Computed values

melt-quenched amorphous InGaZnO4 (quench rate 3 K/ps), O atom (bonded to 2 In, 1 Ga and 1 Zn; to 1 In, 1 Ga and 1 Zn without the defect; 2.89 Å from the defect) at an O vacancy holding two H (charge 0; as two H on metals; the missing O was bonded to 1 In, 1 Ga and 1 Zn; nearest metals Zn at 2.1 Å, In at 2.1 Å, Zn at 2.7 Å, Ga at 3.0 Å and Ga at 3.1 Å); LAK on r2SCAN geometries (remark: such values missed their lab check; a learned potential made the glass); NQCC C_Q for ¹⁷O: -2.25 MHz